DFT results

| Formula | Space group | System | Functional | Remark | Harmonic average of the effective mass of holes over crystal directions [m_0] |
|---|---|---|---|---|---|
| C10H10O2S2 | C2/c | +1.5% biaxial strain in the (010) plane | rVV10 | doubtful | 3.353 |